Computed values

PtPdAgZn (space group Pmmm) | GGA-PBEsol | E_f: -0.26 eV/atom
Mn3Pt (space group Pm-3m) | optB86b-vdW | E_f: -0.07 eV/atom
Sc6Ir3Cu2Ag (space group Immm) | GGA-PBEsol | E_f: -0.67 eV/atom
CaBi2O4 (space group C2/m) | r²SCAN | E_f: -1.85 eV/atom